stishovite (SiO2), P atom occupying an O lattice site (PO), biaxial ε∥ = -3.6% on (001), doping level 1/16 by DFT (PBE) -> total spin magnetic moment of the cell 1 μ_B, maximum atom-resolved spin moment 0.292 μ_B
In2Ga2PAs3 (space group R3m, #160), Hg atom occupying an In lattice site (HgIn) (next to 3 As and 1 P), 1-in-8 replacement by DFT (PBE) (remark: doubtful: the moment doesn't fit the electron count, so bands are partly filled on this k-mesh) -> total spin magnetic moment of the cell 0.630 μ_B, maximum atom-resolved spin moment 0.072 μ_B
BiSb3Te6, Ti atom occupying a Sb lattice site (TiSb) (site 1 of 3) in a sheet, 1-in-6 replacement by DFT (PBEsol) -> total spin magnetic moment of the cell 1 μ_B, maximum atom-resolved spin moment 0.655 μ_B
Y2Te2Se, Sb substituting for Te in a sheet, 1 in 14 by HSE03 (remark: doubtful) -> total spin magnetic moment of the cell 1 μ_B, maximum atom-resolved spin moment 0.259 μ_B
LiGaS2 (space group P3m1, #156), neutral Li on the Ga site (LiGa), simulation box of 36 atoms by HSEsol (remark: doubtful) -> total spin magnetic moment of the cell 2 μ_B
ordered Ge0.25Si0.75O2 (space group Immm, #71), Fe atom occupying a Si lattice site (FeSi) (site 2 of 2), 1-in-9 replacement by DFT (PBE) -> total spin magnetic moment of the cell 2 μ_B, maximum atom-resolved spin moment 1.459 μ_B
KNaH2S2 (space group Pm, #6), neutral H vacancy (VH) (site 2 of 2), simulation box of 36 atoms by DFT-LDA -> total spin magnetic moment of the cell 0.999 μ_B, maximum atom-resolved spin moment 0.392 μ_B
Ga3Al3PAs5 (space group P3m1), Sn substituting for As (site 5 of 5), 20% Sn by DFT (PBE) (remark: doubtful) -> total spin magnetic moment of the cell 0.273 μ_B, maximum atom-resolved spin moment 0.093 μ_B
ordered AlAs0.25P0.75 (space group P-43m, #215), neutral Al on the P site (AlP), simulation box of 32 atoms by r2SCAN meta-GGA (remark: doubtful) -> total spin magnetic moment of the cell 2 μ_B
CdZnSn2O6 (space group R3, #146), neutral Sn vacancy (VSn) (site 2 of 2), simulation box of 40 atoms by DFT-LDA -> total spin magnetic moment of the cell 4 μ_B, maximum atom-resolved spin moment 0.553 μ_B
ordered AlTe0.5Se0.5 (space group R3m, #160), neutral Li interstitial defect (Li_i), simulation box of 28 atoms by PBE+D3 (remark: doubtful) -> total spin magnetic moment of the cell 0.056 μ_B, maximum atom-resolved spin moment 0.007 μ_B
YIn2N3 (space group P-3m1, #164), neutral Y vacancy (VY), simulation box of 24 atoms by DFT (PBE) (remark: doubtful: the moment doesn't fit the electron count, so bands are partly filled on this k-mesh) -> total spin magnetic moment of the cell 2.852 μ_B, maximum atom-resolved spin moment 0.113 μ_B
willemite-II Si3N4, O atom occupying a N lattice site (ON), dopant: O, 6.25% by DFT (PBE) (remark: doubtful) -> total spin magnetic moment of the cell 0.280 μ_B, maximum atom-resolved spin moment 0.028 μ_B
Li2TaNbO6 (space group R3, #146), neutral Ta vacancy (VTa), simulation box of 40 atoms by PW91 -> total spin magnetic moment of the cell 5 μ_B, maximum atom-resolved spin moment 0.599 μ_B
ordered Mg0.5Zn0.5O (space group P3m1, #156), neutral Mg vacancy (VMg), -1% biaxial strain in the (0001) plane, 36-atom supercell by DFT (PBE) -> total spin magnetic moment of the cell 1.999 μ_B, maximum atom-resolved spin moment 0.264 μ_B
Li3AgBe4P4 (space group I4mm, #107), neutral P vacancy (VP) (site 2 of 3), simulation box of 24 atoms by RPBE (remark: doubtful) -> total spin magnetic moment of the cell 0.216 μ_B, maximum atom-resolved spin moment 0.017 μ_B
InGaAlN3 (space group P3m1, #156), Pb atom occupying an Al lattice site (PbAl) (site 1 of 2), 1-in-6 replacement by PBE+D3(BJ) (remark: doubtful) -> total spin magnetic moment of the cell 0.000 μ_B, maximum atom-resolved spin moment 0.000 μ_B
Na6AsPS8 (space group P-4, #81), neutral As on the S site (AsS) (next to 1 P), simulation box of 32 atoms by r2SCAN meta-GGA -> total spin magnetic moment of the cell 0.999 μ_B, maximum atom-resolved spin moment 0.353 μ_B
ZrGeO4 (space group I-4m2, #119), Sc atom occupying a Zr lattice site (ScZr), 1-in-5 replacement by DFT-LDA -> total spin magnetic moment of the cell 0.999 μ_B, maximum atom-resolved spin moment 0.117 μ_B
AlBP2 (space group P3m1, #156), Ge atom occupying a B lattice site (GeB) (site 3 of 3), 1-in-9 replacement by DFT (PBE) (remark: doubtful) -> total spin magnetic moment of the cell 0.102 μ_B, maximum atom-resolved spin moment 0.011 μ_B
Li4PH (space group C2/c, #15), neutral H vacancy (VH), simulation box of 24 atoms by DFT-LDA (remark: doubtful: the moment doesn't fit the electron count, so bands are partly filled on this k-mesh) -> total spin magnetic moment of the cell 0.584 μ_B, maximum atom-resolved spin moment 0.022 μ_B
ordered AlP0.5As0.5 (space group R3m, #160), Cd atom occupying an Al lattice site (CdAl) (next to 4 As), 1-in-16 replacement by revPBE+D3(BJ) (remark: doubtful: the moment doesn't fit the electron count, so bands are partly filled on this k-mesh) -> total spin magnetic moment of the cell 0.555 μ_B, maximum atom-resolved spin moment 0.131 μ_B
Pb2ZrTiO6 (space group Pmm2, #25), In atom occupying a Pb lattice site (InPb), 1-in-8 replacement by DFT (PBEsol) -> total spin magnetic moment of the cell 1 μ_B, maximum atom-resolved spin moment 0.147 μ_B
tetragonal BaO2 (space group I4/mmm), Cl substituting for O, 10% Cl by DFT (PBE) -> total spin magnetic moment of the cell 0.998 μ_B, maximum atom-resolved spin moment 0.550 μ_B
ZnSiN2 (space group P3m1), neutral Zn-on-Si antisite, 36-atom cell by revPBE+D3 (remark: doubtful) -> total spin magnetic moment of the cell 0.000 μ_B
inverse spinel Cd2SnO4 (space group Imma), P substituting for O (next to 3 Cd and 1 Sn), 1 in 16 by DFT (PBEsol) (remark: doubtful) -> total spin magnetic moment of the cell 0.222 μ_B, maximum atom-resolved spin moment 0.061 μ_B
ordered Ge1.5Si1.5N4 (space group P-6, #174), O atom occupying a N lattice site (ON) (next to 3 Si), 1-in-16 replacement by r2SCAN meta-GGA (remark: doubtful) -> total spin magnetic moment of the cell 0.499 μ_B, maximum atom-resolved spin moment 0.024 μ_B
Bi2O2Se (space group I4/mmm, #139), neutral Bi on the Se site (BiSe), simulation box of 25 atoms by DFT (PBE) (remark: doubtful) -> total spin magnetic moment of the cell 1 μ_B, maximum atom-resolved spin moment 0.281 μ_B
ordered Si1.5Ge0.5C (space group P21, #4), P atom occupying a C lattice site (PC) (site 1 of 2), 1-in-8 replacement by PBEsol0 (remark: doubtful) -> total spin magnetic moment of the cell 0.000 μ_B, maximum atom-resolved spin moment 0.000 μ_B
GaAl3N4 (space group P-43m), neutral N vacancy, 32-atom cell by DFT (PBEsol) -> total spin magnetic moment of the cell 0.989 μ_B, maximum atom-resolved spin moment 0.057 μ_B
YNiO3 (space group Pnma, #62), neutral Y vacancy (VY), simulation box of 40 atoms by PBE+U -> total spin magnetic moment of the cell 5 μ_B, maximum atom-resolved spin moment 1.126 μ_B
Zn2TiO4 (space group P4122, #91), neutral Zn on the Ti site (ZnTi), simulation box of 28 atoms by PBEsol+U (remark: doubtful) -> total spin magnetic moment of the cell 0.000 μ_B